Calculated properties

[r2SCAN] O4 Si1 Th1 (105) surface (I4₁/a): surface energy σ = 1.2 J m-2
[r2SCAN] Hf7 Na1 Si7 Te7 (C2/c): magnetic moment per atom = 0.0 μB/atom
[r²SCAN+rVV10] H26 K28 O1 (R3m): B0 = 15 GPa
[DD-r²SCANH with spin-orbit coupling] PbSn2O6 (P42/mnm): offset of the lowest direct gap above the band gap computed with DD-r²SCANH = 0.00 eV